Computed values

SrThBr6 (space group Pmma, orthorhombic), conduction electrons by HSE06 with spin–orbit coupling => S at carrier concentration 1e+18 cm⁻³ and T = 600 K -645 μV K⁻¹, S at carrier concentration 1e+19 cm⁻³ and T = 600 K -447 μV K⁻¹, S at carrier concentration 1e+20 cm⁻³ and T = 600 K -252 μV K⁻¹, S at carrier concentration 1e+21 cm⁻³ and T = 600 K -76 μV K⁻¹
Y3Ir2AuIn3 (space group P-62m, hexagonal) by PBEsol with spin–orbit coupling => TCR at 300 K 0.35 % per K, volume resistivity at 77 K 10 μΩ-cm, resistivity of a 8 nm nanowire along the most favorable of the three axes at 300 K 34 μΩ-cm, current-weighted average electron MFP ⟨ℓ⟩ at 300 K 3.7 nm, τ_Drude (300 K) 8.0 fs, electronic part of the thermal conductivity at 300 K derived from the electrical resistivity via the W–F law 14 W/m-K
aragonite-type NdBO3, temperature: 300 K by r2SCAN meta-GGA => wavenumber below which modes carry 50% of the heat in a polycrystal with 100 nm grains 79 cm^-1, wavenumber below which modes carry 90% of the heat in a polycrystal with 100 nm grains 257 cm^-1
half-Heusler TmNiBi by r2SCAN meta-GGA (remark: without LO-TO splitting) => highest optical phonon frequency at Γ 172 cm^-1